We ran HSE06 on a Pb substitutional on In (PbIn) (site 5 of 7) in In7P6Sb (Cm, monoclinic) (site fraction 1/21) (remark: doubtful) and found that its net spin moment of the cell is 0.500 μB and its largest spin moment on one atom is 0.083 μB.